First-principles data

NbW (Fd-3m)
functional: PET-OMAD-S (machine-learned potential)
bulk elastic modulus: 218 GPa

W8SiGe3 (P422)
functional: GGA-PBEsol
bulk elastic modulus: 274 GPa

rhombohedral Cu3AsSeS3 (R3m)
functional: PET-OMat-S (machine-learned potential)
bulk elastic modulus: 70 GPa

tetragonal RhAg2 (I4/mmm)
functional: GGA-PBEsol
bulk elastic modulus: 160 GPa

tetragonal BaVNiAs2 (I-4m2)
functional: GGA-PBEsol
bulk elastic modulus: 73 GPa

tetragonal Cd4ZnTe5 (I-4m2)
functional: PET-OMat-S+D3(BJ) (machine-learned potential)
bulk elastic modulus: 41 GPa

rhombohedral Ti3VC3N (R3m)
functional: PET-OMat-S (machine-learned potential)
bulk elastic modulus: 259 GPa

tetragonal Zr2PdAg3In2 (P-4m2)
functional: GGA-PBEsol
bulk elastic modulus: 129 GPa

cubic Ta3As (Pm-3n)
functional: HSEsol
bulk elastic modulus: 217 GPa

Ca2AuCu (Fm-3m)
functional: AM05
bulk elastic modulus: 47 GPa

hexagonal V4In3 (P6/mmm)
functional: MACE-MPA-0 (machine-learned potential)
remark: not the ground state
bulk elastic modulus: 86 GPa

triclinic Ga4SeSTe4 (P1)
functional: MACE-MPA-0 (machine-learned potential)
bulk elastic modulus: 24 GPa